1. trigonal AgInNi<sub>2</sub> (space group P-3m1, #164), Sn-on-In substitution (6-fold site), site fraction 1/9: N12 density of states within about 0.4 eV of the Fermi level 0.771 states/eV per atom
2. Pb2SBr2 (space group Cmcm), sheet, 2 layers: rev-vdW-DF2 ionization energy 5.46 eV
3. Cd3Zn4O7 (space group Cm), neutral Cd-on-Zn antisite (site 1 of 4), 28-atom cell, from the pure elements: PBEsol defect formation energy 1.04 eV
4. monoclinic AuCl<sub>2</sub>IRb<sub>4</sub> (space group P2/m, #10), neutral I vacancy, supercell of 32 atoms: r2SCAN+D3(BJ)-ATM net spin moment of the cell 1 μB, largest spin moment on one atom 0.018 μB